- AlInY₂N₄ (Pm, #6), neutral Al vacancy, 32-atom cell, from the pure elements: LDA (remark: doubtful: it includes the strain energy of another functional's geometry) ΔE_f 8.39 eV